r2SCAN+rVV10 with HSE06 band edges gives a Ta(110) coating on Sr-terminated SrZrO₃(101) a φBn of 0.63 eV.
r2SCAN with hybrid band edges gives the interface between B₀.₆Ta₀.₄O₁.₉ and 4H-SiC (remark: a learned potential made the glass; this method failed a lab check: barrier for electrons) a conduction band offset ΔEc (positive if lower in 4H-SiC) of 0.948 eV.
r2SCAN+rVV10 with HSE06 band edges predicts that a Pd(111) coating on TiO2-terminated SrTiO₃(001) has a φBn of 0.86 eV.
r2SCAN+rVV10 with HSE06 band edges predicts that hexagonal ScAl₃C₃(0001) contacted by cubic RhSi(111) (remark: this method failed a lab check: a barrier's change between two metals on one substrate) has a φBn of 0.63 eV and a φBp of 0.10 eV.